Simulation summary

HfMoN2 (#62) by r2SCAN+SOC -> density of states within about 0.4 eV of the Fermi level 0.253 states/eV per atom